r2SCAN+rVV10 predicts that P-4m2 InGaP2(112) [zincblende (110)] on P63/mmc LaSeF(10-12) has an interface separation energy of 0.899 J m⁻², a shortest film–substrate distance of 2.64 Å and an interface dipole (ID) of 1.36 eV. r2SCAN+rVV10 predicts that orthorhombic NiSi(011) deposited on orthorhombic KAs(001) (remark: this method failed a lab check: work of separation) has an interface separation energy of 0.841 J m⁻².